Simulation summary

N7P3Sc2 [P-42_1m]
functional: r²SCAN
remark: signs depend on the cell's orientation
piezoelectric polarisation per unit strain, e14: 0.46 C/m2
piezoelectric polarisation per unit strain, e36: 0.40 C/m2

K2O12P4Zn [Cc]
functional: r²SCAN
remark: signs depend on the cell's orientation
piezoelectric polarisation per unit strain, e31: 0.05 C/m2
piezoelectric polarisation per unit strain, e32: 0.00 C/m2
piezoelectric polarisation per unit strain, e33: -0.17 C/m2
piezoelectric polarisation per unit strain, e35: 0.15 C/m2

PtSSi [Pca2_1]
functional: r²SCAN
remark: signs depend on the cell's orientation
piezoelectric polarisation per unit strain, e15: 0.23 C/m2
piezoelectric polarisation per unit strain, e24: 0.09 C/m2
piezoelectric polarisation per unit strain, e31: 0.33 C/m2
piezoelectric polarisation per unit strain, e32: -0.14 C/m2
piezoelectric polarisation per unit strain, e33: 0.01 C/m2

CrGaO6Te [P4_2nm]
functional: r²SCAN+U and HSE06
remark: signs depend on the cell's orientation
piezoelectric polarisation per unit strain, e15: 0.04 C/m2
piezoelectric polarisation per unit strain, e31: 0.04 C/m2
piezoelectric polarisation per unit strain, e33: -0.05 C/m2

CdMg2Se2Te [Cmc2_1]
functional: r²SCAN+rVV10 and r²SCAN
remark: signs depend on the cell's orientation
piezoelectric polarisation per unit strain, e15: -0.15 C/m2
piezoelectric polarisation per unit strain, e24: -0.16 C/m2
piezoelectric polarisation per unit strain, e31: -0.14 C/m2
piezoelectric polarisation per unit strain, e32: -0.15 C/m2
piezoelectric polarisation per unit strain, e33: 0.33 C/m2

BO9Sm3W [P6_3]
functional: r²SCAN
remark: signs depend on the cell's orientation
piezoelectric polarisation per unit strain, e14: -0.19 C/m2
piezoelectric polarisation per unit strain, e15: 0.54 C/m2
piezoelectric polarisation per unit strain, e31: 0.40 C/m2
piezoelectric polarisation per unit strain, e33: 0.52 C/m2

Mg3Se2S [Cc]
functional: r²SCAN+rVV10 and r²SCAN
remark: signs depend on the cell's orientation
piezoelectric polarisation per unit strain, e11: 0.22 C/m2
piezoelectric polarisation per unit strain, e12: -0.22 C/m2
piezoelectric polarisation per unit strain, e13: 0.00 C/m2
piezoelectric polarisation per unit strain, e15: 0.16 C/m2
piezoelectric polarisation per unit strain, e24: 0.16 C/m2
piezoelectric polarisation per unit strain, e26: -0.22 C/m2

As2O13V4 [P1]
functional: r²SCAN and HSE06
remark: signs depend on the cell's orientation
piezoelectric polarisation per unit strain, e11: -0.34 C/m2
piezoelectric polarisation per unit strain, e12: 0.09 C/m2
piezoelectric polarisation per unit strain, e13: 0.28 C/m2
piezoelectric polarisation per unit strain, e14: -0.27 C/m2
piezoelectric polarisation per unit strain, e15: 0.01 C/m2
piezoelectric polarisation per unit strain, e16: 0.35 C/m2